Calculated properties

SnPt2O6 [C2/m], sheet, 1 layer | HSE06+D3 | mean distance to the closest neighbouring atom: 2.022 Å | thickness between the outermost atoms: 1.958 Å | a-axis lattice constant: 3.125 Å | unit-cell edge length b: 16.20 Å
monoclinic WSnS₂Se₂ [Cm, monoclinic], sheet, 3L | DFT-HSE06 | density of states within about 0.2 eV of the Fermi energy: 0.248 states/eV per atom
rhombohedral Mg₂Cd₃S₄Te [R3m, rhombohedral], neutral native magnesium interstitial, 40-atom supercell, elemental reference states | DFT-r2SCAN | E_f: 2.34 eV
monoclinic Ag₁₀CuAu₃ [Pm, monoclinic] | EAM (force field) | G_VRH: 32.29 GPa | isotropic Young's modulus in the Voigt–Reuss–Hill (VRH) scheme: 88.50 GPa | highest zone-center phonon frequency of the computed cell: 179.6 1/cm | E_mix (ref. Ag₅Cu₂ and Ag₅Au₂, both R3̄m): -20.69 meV atom⁻¹ | Voigt-Reuss-Hill Poisson ratio ν_VRH: 0.370 | polycrystalline longitudinal sound velocity: 3.569 km/s
monoclinic In₄PAs₃ (010) [Cm, monoclinic], 6.4 Å slab | DFT-PBEsol | CBM depth below vacuum: 4.59 eV
tetragonal Hf₂WSi₂ (100) [P4/mbm, tetragonal], 16.5 Å slab | DFT-HSE06 | E_vac − EF: 4.13 eV
trigonal Mg₂Ga [P31c, trigonal], gallium-site cadmium (site 1 of 2), 1 of 18 replaced | DFT-r2SCAN | density of states within about 0.4 eV of the Fermi energy: 0.317 states/eV per atom
orthorhombic La₄Ir₃Cu [Pmm2, orthorhombic], neutral iridium vacancy defect (site 3 of 3), 32-atom supercell, elemental reference states | PET-OMat-S (machine-learned potential) | E_f: 1.34 eV
Sc₂HfCu, (110) film, approximately 9 Å thick, indexed in the ordered unit cell, with Au on the outermost Cu sites | HISS | E_vac − EF: 3.40 eV
cubic NbRu₂Al [Fm3̄m, cubic], aluminum-site silver, 12.5% Ag-doped | TASK | density of states within about 0.4 eV of the Fermi energy: 0.328 states/eV per atom
hexagonal Hf₃Rh₃Ni₂B [P6̄2m, hexagonal], neutral hafnium antisite on the rhodium site, 27-atom supercell | DFT (LDA) | density of states within about 0.4 eV of the Fermi energy: 0.473 states/eV per atom
orthorhombic MgZrRh (100) [Pnma, orthorhombic], 11.1 Å slab | DFT-PBEsol | E_vac − EF: 3.78 eV
tetragonal BaScAu [P4/nmm, tetragonal], scandium-site zirconium, 1 of 8 replaced | DFT-r2SCAN | density of states within about 0.4 eV of the Fermi energy: 1.214 states/eV per atom
orthorhombic Ba₂SrAu₃Zn₆Ga₃ [Fmm2, orthorhombic] | HISS (remark: doubtful: it includes the strain energy of another functional's geometry) | E_mix (ref. BaAuZn₂Ga and SrAuZn₂Ga, both I4mm): 0.320 meV atom⁻¹
Ni₂CuIn₂, (11-20) film, thickness: approx. 8 Å, indexing: ordered cell | BLYP | E_vac − EF: 3.84 eV
tetragonal Ti₃WCo₂ [P4/mmm, tetragonal], neutral titanium vacancy defect (14-fold site), 24-atom supercell, elemental reference states | DFT-r2SCAN | E_f: 3.52 eV
Ni3CuAl3 [R3m], (11-20) surface, 5.3 Å film | DFT-PBEsol | mean distance to the closest neighbouring atom: 2.383 Å | slab thickness d between the centres of the outermost atoms: 4.451 Å | minimum interatomic distance: 2.306 Å
orthorhombic NiAgIn₂ (010) [Imm2, orthorhombic], 4.3 Å slab | HISS (remark: doubtful: it includes the strain energy of another functional's geometry) | surface formation energy: 0.91 J/m²
monoclinic TiTlSn [P2₁/m, monoclinic] | DFT-r2SCAN | density of states within about 0.4 eV of the Fermi energy: 0.528 states/eV per atom
tetragonal Zn₂SnGeAs₄ (100) [I4̄, tetragonal], 14.4 Å slab | r²SCAN+D3(BJ) | ionization potential: 5.19 eV
hexagonal BaPd₂Al₉ [P6/mmm, hexagonal], neutral aluminum antisite on the palladium site, 24-atom supercell, elemental reference states | DFT-HSE06 (remark: doubtful: it includes the strain energy of another functional's geometry) | E_f: 3.85 eV
orthorhombic In₃Ga₂N₅ [Imm2, orthorhombic], neutral nitrogen vacancy defect (site 1 of 3), 30-atom supercell, elemental reference states | DFT-r2SCAN | E_f: 2.40 eV
CrCo5 [C2/m] | MACE-MPA-0 (machine-learned potential) | G_VRH: 117.7 GPa | isotropic Young's modulus in the Voigt–Reuss–Hill (VRH) scheme: 297.7 GPa | Voigt-Reuss-Hill Poisson ratio ν_VRH: 0.265 | polycrystalline longitudinal sound velocity: 6.447 km/s | isotropic aggregate VS: 3.646 km/s | Debye temperature derived from elastic moduli: 545.5 K
tetragonal Sc₅CSe₄ [I4/m, tetragonal] | HSE12s | density of states within about 0.4 eV of the Fermi energy: 0.399 states/eV per atom